(30-31)[1-210] symmetric tilt grain boundary in hcp Ti | RPBE (remark: not checked against measurements; may depend on the cell's size) | work of separation 3.26 J/m²